Computed values

Compound  Space group  Functional  λ at the reflectance dip [nm]  Reflectance at the local minimum of the reflection spectrum [%]
hexagonal CRuZr  P-62m  r2SCAN meta-GGA  740  46
tetragonal La₄S₇  I-42m  r2SCAN meta-GGA  720  10
Y4Mg3Fe  P4/mmm  r2SCAN meta-GGA  580  48
CsCo2S2  I4/mmm  r2SCAN meta-GGA  670  22
trigonal CaS₁₆Ti₈  P-3m1  r2SCAN+rVV10  400  22
monoclinic Ag₂O₄Ru  C2/m  r2SCAN meta-GGA  440  25
tetragonal RhRuScY  P4mm  r2SCAN meta-GGA  430  36
orthorhombic C₂FSc₃  Immm  r2SCAN meta-GGA  400  28
tetragonal AlGa₂MgSr  I-4m2  r2SCAN meta-GGA  460  51
monoclinic NbPd₈Ti₂  C2/m  r2SCAN meta-GGA  510  55
hexagonal Ca₂Ge₃Mg₆  P-62m  r2SCAN meta-GGA  660  46
tetragonal InMoRh₂  P4/mmm  r2SCAN meta-GGA  460  53
trigonal La₂N  P-3m1  r2SCAN+rVV10  450  16
Mo2IrPt  Pmm2  r2SCAN meta-GGA  690  55
tetragonal Mo₂NbZr  P4/mmm  r2SCAN meta-GGA  510  51
rhombohedral NiSn₂Sr  R-3m  r2SCAN meta-GGA  520  36